Simulation summary

| Compound | Case | Theory | Remark | Result |
|---|---|---|---|---|
| aqueous HF-assisted peracetic acid oxidation of the Si-H bond of Si(GeH3)3-H, a cluster model for SiGe | microsolvated by 3 additional waters, 1 M etchant with its components preassociated, oxidation in a single step | PBE0-D3(BJ)/SMD//B3LYP-D4 | this method missed its lab check | G_rel of the reactant complex (RC) at 25 °C, with the infinitely separated reactants set to zero 14.1 kJ/mol; free energy barrier from the separated reactants at 25 °C for forming Si–O and H–O bonds and breaking Si–H and O–O bonds with transfer of 4 H 116.8 kJ/mol; relative free energy of the product complex (PC) at 25 °C, with the sum of the isolated reactants set to zero -384.0 kJ/mol |
| aqueous reaction of water with the MoO3 model cluster MoO2(OH)-OMoO2OH that breaks the Mo–O bond | microsolvated by 2 additional waters, hydrolysis in pure water | ωB97M-V/SMD//B3LYP-D4 | this method missed its lab check; includes the metal's uptake of water; the metal may hold too few waters; forms with a further bridge, which can be much lower, were left out | G_rel of the reactant complex (RC) at 25 °C, with the infinitely separated reactants set to zero -6.9 kJ/mol; Gibbs energy of the activated complex for molybdenum–oxygen bond rupture minus that of the isolated reactants at 25 °C 31.1 kJ/mol; relative free energy of the product complex (PC) at 25 °C, with the sum of the isolated reactants set to zero 18.4 kJ/mol |
| aqueous cleavage of the Si-O bond of Si-OH at a corner of the cube Si8O12, whose other corners bear H (a cluster model of SiO2) by acid hydrolysis with H3O⁺ | 3 additional explicit water molecules, 1 M etchant, associative mechanism | ωB97M-V/C-PCM//B3LYP-D4 | this method missed its lab check; probably too high, as the hydronium must stay beside the bond | G_rel of the reactant complex (RC) at 25 °C, with the infinitely separated reactants set to zero 43.5 kJ/mol; G_rel of the 1st TS (Si–O formation with 2-fold H transfer, 25 °C, separated reactants as reference) 87.8 kJ/mol; free energy of the adduct intermediate relative to the isolated reactants at 25 °C 85.3 kJ/mol; ΔG(TS2, Si–O cleavage + 2 H transfers) vs. separated reactants at 25 °C 93.2 kJ/mol; relative free energy of the product complex (PC) at 25 °C, with the sum of the isolated reactants set to zero 41.9 kJ/mol |
| H3O⁺-mediated Ti–O bond hydrolysis in Ti(OH)3–OTi(OH)3 (TiO2 cluster model) in aqueous solution | reactants plus 2 explicit H2O, etchant conc. 1 M, hydrolysis route | PBE0-D3(BJ)/SMD//B3LYP-D4 | this method missed its lab check; includes the metal's uptake of water; the metal may hold too few waters; forms with a further bridge, which can be much lower, were left out | G_rel of the reactant complex (RC) at 25 °C, with the infinitely separated reactants set to zero -16.6 kJ/mol; Gibbs energy of the activated complex for titanium–oxygen bond rupture minus that of the isolated reactants at 25 °C 21.4 kJ/mol; relative free energy of the product complex (PC) at 25 °C, with the sum of the isolated reactants set to zero 16.0 kJ/mol |